DFT results

Crystal, Space group, System, Functional, Remark, Result
cubic cobalt disilicide, Fm-3m, "free-standing 0.44 nm thick (100) film, 3 atomic layers thick, Si-terminated top and bottom, current in the [011] direction at 300 K", RPBE on rescaled r2SCAN geometries, not checked against measurements, ballistic conductance per unit width for a Fermi level shift of -0.2 eV 7.29 G₀/nm; ballistic conductance per unit width for a Fermi level shift of -0.1 eV 7.73 G₀/nm; ballistic conductance per unit width for a Fermi level shift of +0.1 eV 7.77 G₀/nm; ballistic conductance per unit width for a Fermi level shift of +0.2 eV 7.96 G₀/nm
cubic scandium trialuminide, Pm-3m, "free-standing 1.02 nm thick (100) film, 5 atomic planes, Al termination on each side, ordered F adsorption on the top surface at 6 atoms nm⁻², [011] transport at 300 K", PBEsol on rescaled r2SCAN geometries, not checked against measurements, ballistic-limit G/W 5.06 G₀/nm; ballistic conductance per unit area 0.385 ×10¹⁵ S/m²; specific ballistic conductance (G/A) divided by its bulk value 0.669; σ/σ_bulk (same constant τ) 0.489; ballistic conductance ratio G/G_clean (same crystallographic direction) 0.743
MoP, P-6m2, "free-standing 1.75 nm thick (0001) film, 11 atomic layers, both faces Mo-terminated, 300 K, current along [11-20]", PBEsol on rescaled r2SCAN geometries, not checked against measurements, ballistic conductance per unit width for a Fermi level shift of -0.2 eV 15.3 G₀/nm; ballistic conductance per unit width for a Fermi level shift of -0.1 eV 14.2 G₀/nm; ballistic conductance per unit width for a Fermi level shift of +0.1 eV 12.8 G₀/nm; ballistic conductance per unit width for a Fermi level shift of +0.2 eV 13.1 G₀/nm
orthorhombic nickel monosilicide, Pnma, "free-standing 0.84 nm thick (001) film, 12 atomic layers thick, terminated on each side by Si 0.59 Å above the next Ni plane before relaxation, ordered top-side H adsorption at 5.9×10¹⁴ atoms/cm², [100] transport at 300 K", PBEsol on rescaled r2SCAN geometries, not checked against measurements, ballistic conductance per unit width for a Fermi level shift of -0.2 eV 3.93 G₀/nm; ballistic conductance per unit width for a Fermi level shift of -0.1 eV 4.53 G₀/nm; ballistic conductance per unit width for a Fermi level shift of +0.1 eV 3.39 G₀/nm; ballistic conductance per unit width for a Fermi level shift of +0.2 eV 3.44 G₀/nm
IrAl, Pm-3m, "free-standing 0.45 nm thick (100) film, 3 atomic layers, both faces Al-terminated, 300 K, current along [011]", PBEsol on rescaled r2SCAN geometries, not checked against measurements, ballistic-limit G/W 5.52 G₀/nm; ballistic conductance per unit area 0.954 ×10¹⁵ S/m²; specific ballistic conductance (G/A) divided by its bulk value 2.97; σ/σ_bulk (same constant τ) 1.96
cubic rhodium aluminide, Pm-3m, "free-standing 1.04 nm thick (100) film, 7 atomic layers thick, Al-terminated top and bottom, current in the [010] direction at 300 K", r2SCAN, "not checked against measurements; the relaxation wasn't fully converged; magnetic here, unlike the bulk, perhaps spuriously; functionals differ widely on its moments", ballistic conductance per unit width for a Fermi level shift of -0.2 eV 7.84 G₀/nm; ballistic conductance per unit width for a Fermi level shift of -0.1 eV 8.87 G₀/nm; ballistic conductance per unit width for a Fermi level shift of +0.1 eV 10.7 G₀/nm; ballistic conductance per unit width for a Fermi level shift of +0.2 eV 11.5 G₀/nm
Ir, Fm-3m, "free-standing 1.78 nm thick (111) film, 8 atomic layers, with 7.8 N atoms/nm² adsorbed in an ordered layer on the top face, 300 K, current along [1-21]", PBEsol on rescaled r2SCAN geometries, not checked against measurements, ballistic conductance per unit width for a Fermi level shift of -0.2 eV 34.2 G₀/nm; ballistic conductance per unit width for a Fermi level shift of -0.1 eV 34.4 G₀/nm; ballistic conductance per unit width for a Fermi level shift of +0.1 eV 34.0 G₀/nm; ballistic conductance per unit width for a Fermi level shift of +0.2 eV 34.6 G₀/nm
cubic ruthenium aluminide, Pm-3m, "free-standing 1.05 nm thick (110) film, slab of 5 atomic layers, ordered N adlayer (7.9 atoms/nm²) on the top surface, 300 K, transport along [001]", r2SCAN, "not checked against measurements; magnetic here, unlike the bulk, perhaps spuriously; functionals differ widely on its moments", ballistic-limit G/W 12.0 G₀/nm; ballistic conductance per unit area 0.883 ×10¹⁵ S/m²; specific ballistic conductance (G/A) divided by its bulk value 0.697; σ/σ_bulk (same constant τ) 0.453; ratio of majority-spin to total ballistic conductance 50 %; ballistic conductance ratio G/G_clean (same crystallographic direction) 0.785